BiAsSe3 [R3m], nickel-on-arsenic substitution, on 1 of 7 sublattice sites by r2SCAN+rVV10 (remark: doubtful: the cells may differ in a second way, such as a distortion that only some of them made, so their differences needn't come from the stated change) => length of lattice vector a 3.962 angstrom, c lattice constant 28.78 angstrom, mean dopant–neighbour distance over the 6 closest atoms 2.589 angstrom, lattice volume change on a per-atom basis 0.550 %
YPtAuIn [F-43m], Li substituting for Au, 1 in 8 by r²SCAN => length of lattice vector a 6.854 angstrom, mean dopant–neighbour distance over the 8 closest atoms 2.982 angstrom, lattice volume change on a per-atom basis -0.244 %
ordered Hf0.5Ti1.5C [P-3m1] by GGA-PBEsol => length of lattice vector a 6.173 angstrom, c lattice constant 5.005 angstrom
NaCl-type tin(II) selenide, molybdenum-on-tin substitution, on 1 of 16 sublattice sites by r²SCAN => length of lattice vector a 5.990 angstrom, mean dopant–neighbour distance over the 6 closest atoms 2.760 angstrom, lattice volume change on a per-atom basis -1.580 %